Computed values

According to PET-MAD-S 1.6 (machine-learned potential), TiWB (space group Cmcm) has a formation energy of -0.66 eV/atom.
At the BLYP level, tetragonal Rb₂Mg₂PSb (space group #99) shows a formation energy of -0.68 eV/atom.
According to DFT (LDA), tetragonal Rb₂ZnGeS₄ (space group #121) has a formation energy of -1.01 eV/atom.
At the WC level, rhombohedral La₂Ru₃Pt (space group #166) (remark: doubtful: it includes the strain energy of another functional's geometry) shows a formation energy of -0.38 eV/atom.
According to SCAN+rVV10, WMoSi4 (space group P4/mmm) has a formation energy of -0.38 eV/atom.
At the hybrid DFT (HSE06) level, ScZrGa (space group I4mm) shows a formation energy of -0.44 eV/atom.
According to r2SCAN+rVV10, YNiGa2 (space group R-3m) (remark: doubtful: it includes the strain energy of another functional's geometry) has a formation energy of -0.64 eV/atom.
According to PBEsol+D3(BJ), triclinic CaMg₃As₂N₆ (space group #1) (remark: doubtful: it includes the strain energy of another functional's geometry) has a formation energy of -0.65 eV/atom.
At the DFT-PBEsol level, chalcopyrite MgGeP₂ shows a formation energy of -0.30 eV/atom.
According to DFT (LDA), rhombohedral Al₄NP₂As (space group #160) has a formation energy of -0.61 eV/atom.
According to PET-OMAD-S (machine-learned potential), monoclinic NbWRuC₃ (space group #8) has a formation energy of -0.04 eV/atom.
At the WC level, orthorhombic CrAu₅ (space group #47) (remark: doubtful: it includes the strain energy of another functional's geometry) shows a formation energy of 0.02 eV/atom.